PBEsol run on C2N3V2W3 (space group P-6m2) finished: compression modulus = 373 GPa